Computed values

We ran r2SCAN on Mg3RhIr2Sn3 [P-62m] and found that its width of hyperbolic range is 0.00 eV and its mean interband ε2 from 800 to 2500 nm is 37.

We ran r2SCAN on ordered Hf₀.₅Zr₀.₃₇₅Ti₀.₁₂₅ [Pmm2] and found that its resistivity times mean free path along worst axis is 18.7 ×10⁻¹⁶ Ω m².

When Cs₁₃Nb₂In₆As₁₀ [P1̄] is calculated with r2SCAN+rVV10 shifted to the HSE06 gap, the refractive index at long wavelengths is 2.93, the electronic permittivity is 8.56, the refractive index at 589 nm is 3.30, the birefringence at long wavelengths is 0.331, the birefringence at 589 nm is 0.783 and the onset of direct absorption at 1 per μm is 0.73 eV.

When Na₃PmEr₂S₆ [C2/m] is calculated with r2SCAN, the electron effective mass is 0.55 electron masses.

We ran r2SCAN on Sr₂Ca₃Au₂ [C2/m] and found that its volume is 34.7 Å³ per atom.

We ran r2SCAN shifted to the HSE06 gap on NdBi2O4I [P4/mmm] and found that its refractive index at 589 nm (across c) is 2.65 and its refractive index at 589 nm (along c) is 2.47.

We ran r2SCAN on MoCo₂Pt [I4̄m2] and found that its field gradient Vzz (Mo) is 3.08 ×10²¹ V/m², its field gradient's asymmetry (Mo) is 0.00, its quadrupole coupling size (Mo) is 1.64 MHz and its highest NQR line (Mo) is 0.491 MHz.

We ran r2SCAN+rVV10 on SrCaIrZn [R3m] and found that its quadrupole coupling size (Ca) is 0.248 MHz, its highest NQR line (Ca) is 0.053 MHz, its field gradient Vzz (Zn) is 9.15 ×10²¹ V/m², its field gradient's asymmetry (Zn) is 0.00, its quadrupole coupling size (Zn) is 27.0 MHz and its highest NQR line (Zn) is 8.10 MHz.

We ran r2SCAN+U+rVV10 on VO(HPO₄)·4H₂O [P1̄] and found that its electrons per atom (filled shells, O 2p) is 5.0 and its band centre from the valence band top (filled shells, O 2p) is -4.75 eV.

We ran r2SCAN+rVV10 on BaAuPuTe₃ [Cmcm] and found that its electrons per atom (filled shells, Ba 5p) is 6.0, its band centre from the valence band top (filled shells, Ba 5p) is -14.02 eV, its electrons per atom (filled shells, Au 5d) is 9.8, its band centre from the valence band top (filled shells, Au 5d) is -4.50 eV, its electrons per atom (filled shells, Pu 6d) is 2.3 and its electrons per atom (filled shells, Pu 5f) is 5.4.

We ran r2SCAN+rVV10 on C₁₃H₁₀N₂O₄ [P2₁] and found that its energy above hull is 331 meV/atom, its cohesive energy is 5.16 eV/atom and its density is 1.56 g/cm³.

We ran r2SCAN on Nb₅VRh₂ [P4̄m2] and found that its states at the Fermi level per eV per atom of its element (Nb 4d) is 0.48, its states at the Fermi level per eV per atom of its element (V 3d) is 1.01 and its states at the Fermi level per eV per atom of its element (Rh 4d) is 0.36.